Calculated properties

vdW-DF gives orthorhombic PdGe an electronic density of states near the Fermi level (within about 0.2 eV) of 0.254 states/eV per atom.